Computed values

| compound | space group | system | theory | remark | result |
|---|---|---|---|---|---|
| MgGeZn2O4 | Pm | - | MACE-MPA-0 (machine-learned potential) | - | formation energy -1.68 eV per atom |
| AuF2H2Sc | No. 160 | under 3 GPa | PBE+D3(BJ) | - | volumetric strain -7.361 % |
| CaO2Zn | No. 166 | - | PBEsol | - | harmonic mean of the directional hole effective masses 0.836 mₑ; G_VRH 40.99 GPa; Hill-averaged Young's modulus 112.4 GPa; structural energy difference relative to the I41/amd form 16.83 meV/atom; Poisson's ratio (Voigt–Reuss–Hill average) 0.371 |
| CdCu2S4Ti | No. 121 | (110) biaxial strain, ε = -2.25% | PET-MAD-S 1.6 (machine-learned potential) | without LO-TO splitting | highest-frequency Γ mode without LO–TO splitting 410 cm⁻¹ |